Simulation summary

crystal, symmetry, method, result
K2Ca3F8, C2/m, r2SCAN, V/N 18.7 Å³ per atom
Rb2TlMgF5, Immm, r2SCAN, energy above the convex hull 52 meV per atom; cohesive energy E_c 4.06 eV atom⁻¹; density 5.16 g/cm³; formation energy with SOC -2.964 eV atom⁻¹
LaHfRh, P4/nmm, r2SCAN, optical reflectivity R at 450 nm 51 %; optical reflectivity R at 550 nm 46 %; optical reflectivity R at 633 nm 52 %; optical reflectivity R at 650 nm 52 %
La2MgAg3Ga4, P-4m2, r2SCAN, free-carrier plasma energy without interband screening 4.71 eV; minimum unscreened plasma energy over polarizations 3.98 eV; ħω of the lowest plasmon 12.32 eV; localized surface plasmon resonance quality factor −ε_1/ε_2 at 633 nm 0.40; solar energy absorption of an opaque layer 38 %; daylight transmittance of a 10 nm film 32 %
Ag4GaTe5, I4/m, r2SCAN+rVV10, average Bader charge of Ag 0.19 e; average Bader charge of Ga 0.65 e; average Bader charge of Te -0.28 e
Ca2Ir2Si2C, C2/m, r2SCAN, plasma frequency ω_p 2.91 eV; √⟨v_F²⟩ 3.30 ×10⁵ m/s; resistivity–mean free path product (ρλ) 21.6 ×10⁻¹⁶ Ω m²; min. plasma freq. 2.01 eV; ħω_p (max) 3.47 eV; ρλ product along the best axis 15.2 ×10⁻¹⁶ Ω m²
C6H10CdCl4N2, P2_1/c, r2SCAN+rVV10, 46 component of the elastic stiffness tensor in Voigt notation -0.2 GPa
Ba2Zn2Sn, Cmmm, r2SCAN, average Bader charge of Ba 1.15 e; average Bader charge of Zn -0.51 e; average Bader charge of Sn -1.26 e
Hf3MnB7, Cmcm, r2SCAN, DOS at E_F 0.20 per eV per atom
TiW2B2, P4/mbm, r2SCAN, enthalpy of formation -0.60 eV atom⁻¹
EuTiO3Cl, C2/m, HSE06, calculated bandgap 3.06 eV
Nb2Ga3, Fdd2, r2SCAN, mean imaginary part of the interband dielectric function from 800 to 2500 nm 33
Ba3InCl3F6, P6_3/m, r2SCAN, average Bader charge of Ba 1.69 e; average Bader charge of In 2.17 e; average Bader charge of Cl -0.80 e; average Bader charge of F -0.81 e
orthorhombic OsB2, Pmmn, r2SCAN, ratio of absorption cross-section to particle volume for a small sphere suspended in water at wavelengths of 400 to 700 nm 17 μm²/μm³; ratio of absorption cross-section to particle volume for a small sphere suspended in water at wavelengths of 700 to 1350 nm 4.9 μm²/μm³
MgZr2Co3, P4/mmm, r2SCAN, minimum Zr–Co interatomic distance 2.68 Å; minimum Mg–Co interatomic distance 2.77 Å
CuRuO4, Pnc2, r2SCAN+U, calculated bandgap 0.00 eV